At the HSE06 on r2SCAN geometries level, N_C at an a-type edge threading dislocation in SiC in P6₃mc, No. 186 (4H polytype, Burgers vector 1/3⟨11-20⟩, line along [0001], glide plane (1-100), lowest core structure found, one defect per 10.1 Å of line) (remark: not checked against measurements) shows a stable q (core site, E_F − E_V = E_g/2) of -1 e, a thermodynamically stable defect charge state in bulk, midgap Fermi level of 1 e, a (+1/0) transition level above the bulk valence band maximum for the defect at the dislocation core of 1.18 eV and a (0/-1) transition level above the bulk valence band maximum for the defect at the dislocation core of 1.52 eV.

At the HSE06 on r2SCAN geometries level, interstitially incorporated Mo in amorphous GeSe₂ (Fermi level at mid-gap) (remark: not checked against measurements; a learned potential made the glass; no lower charge was tried; the guest binds to a flaw of the glass in some cells) shows a thermodynamically stable charge state of 0.00 e.

At the HSE06 on r2SCAN geometries level, an additional Al atom dissolved in a-SiC:H (42% H) (Fermi level at mid-gap) (remark: not checked against measurements; the glass is a bond-switching model; no lower charge was tried) shows a thermodynamically stable charge state of 0.00 e.

According to HSE06 on r2SCAN geometries, interstitially incorporated Rh in amorphous HfSiO₄ (Fermi level at mid-gap) (remark: not checked against measurements; a learned potential made the glass) has a thermodynamically stable charge state of 1 e.

At the DFT-r2SCAN level, the La interstitial defect in hydrogenated a-C with 36 at.% H (Fermi level at mid-gap) (remark: not checked against measurements; the glass is a bond-switching model; no lower charge was tried) shows a thermodynamically stable charge state of 0.00 e.

According to DD-PBE0 on r2SCAN geometries, an extra Li atom in amorphous Zn2SiO4 (Fermi level at mid-gap) (remark: not checked against measurements; a learned potential made the glass) has a thermodynamically stable charge state of 1 e.

According to r2SCAN+rVV10 on r2SCAN geometries, an additional In atom dissolved in a-SiC:H (42% H) (Fermi level at mid-gap) (remark: not checked against measurements; the glass is a bond-switching model; no lower charge was tried) has a thermodynamically stable charge state of 0.00 e.

According to r2SCAN+rVV10 on r2SCAN geometries, an extra Sn atom in organosilicate glass (SiCOH) whose bridges are one-quarter CH₂ (Fermi level at mid-gap) (remark: not checked against measurements; the glass is a bond-switching model; no lower charge was tried) has a thermodynamically stable charge state of 0.00 e.